Within MS2, BaAuGe₃ in #107 is found to have a density of states within about 0.2 eV of the Fermi energy of 0.248 states/eV per atom.
SrTi₂C₂ in #139 was studied in SCAN, where its density of states within about 0.2 eV of the Fermi energy equals 0.399 states/eV per atom.